Computed values

The point defect Sc(Mg)⁰ in MgScTiS₄ (space group Imma, no. 74) (simulation box of 28 atoms) was studied in r2SCAN, where its mean outward relaxation of the nearest neighbours around the defect equals 0.005 Å and its maximum host-atom displacement Δr_max equals 0.072 Å.

A neutral N vacancy (next to 4 Sc) in CaSc2SiN4 (space group Cmcm) (48-atom cell) was studied in r2SCAN, where its mean outward relaxation of the nearest neighbours around the defect equals 0.075 Å and its maximum host-atom displacement Δr_max equals 0.167 Å.

Within r2SCAN, the point defect V(Tl)⁰ in Lu₅Tl₃ (space group P6₃/mcm, no. 193) (simulation box of 32 atoms) is found to have a mean outward relaxation of the nearest neighbours around the defect of 0.012 Å and a maximum host-atom displacement Δr_max of 0.124 Å.

The point defect V(Al)⁰ (site 5 of 5) in Mo₂NiAl₉ (space group P1, no. 1) (simulation box of 36 atoms) was studied in r2SCAN, where its mean outward relaxation of the nearest neighbours around the defect equals -0.036 Å and its maximum host-atom displacement Δr_max equals 0.135 Å.

Within r2SCAN, the point defect V(Ge)⁰ (site 1 of 4) in Y₄Ge₇ (space group P2₁, no. 4) (simulation box of 44 atoms) is found to have a mean outward relaxation of the nearest neighbours around the defect of -0.991 Å and a maximum host-atom displacement Δr_max of 1.918 Å.

Within r2SCAN, the point defect Li(Fe)⁰ in LiFeO₃ (space group R3̄, no. 148) (simulation box of 40 atoms) is found to have a mean outward relaxation of the nearest neighbours around the defect of 0.181 Å and a maximum host-atom displacement Δr_max of 0.276 Å.

A neutral Sc vacancy in Mg3Sc2Au2Zn (space group P-4m2) (32-atom cell) was studied in r2SCAN, where its mean outward relaxation of the nearest neighbours around the defect equals -0.212 Å and its maximum host-atom displacement Δr_max equals 0.942 Å.

Within r2SCAN, a neutral In-on-As antisite in In2PAs (space group P3m1) (36-atom cell) is found to have a mean outward relaxation of the nearest neighbours around the defect of 0.227 Å and a maximum host-atom displacement Δr_max of 0.232 Å.